compound, space group, system, theory, remark, result
cubic strontium carbide (SrC₆), No. 221, -, DFT-PBEsol, doubtful, density of states within about 0.2 eV of the Fermi level 0.473 states/eV per atom
cubic trivanadium silicide, -, "ε_[111] = -1.5%, uniaxial", vdW-DF2, -, "density of states within about 0.2 eV of the Fermi level 1.606 states/eV per atom; energy relative to the unstrained cell 1.202 meV/atom; uniaxial stress, positive in tension -2.142 GPa"
trigonal lanthanum lutetium oxide, No. 156, -, DFT-PBEsol, -, mean electron effective mass 1.07 electron masses
tetragonal iron mononitride, No. 139, -, DFT (r2SCAN), -, net magnetic moment 0.00 μB per atom
Mg3AlB8, P6/mmm, -, DFT (LDA), doubtful: it includes the strain energy of another functional's geometry, formation energy -0.16 eV per atom
Hf4ZrSnN8, Amm2, +1.2% uniaxial strain along [010], DFT-PBEsol, -, "energy relative to the unstrained cell 2.697 meV/atom; uniaxial stress, positive in tension 6.200 GPa"
monoclinic Co-Au-Sn compound CoAu₂Sn₄, No. 12, -, DFT (r2SCAN), -, formation energy -0.07 eV per atom
Ge6SnSi3C6, Pm, -, hybrid DFT (HSE06), -, calculated smallest direct gap 0.923 eV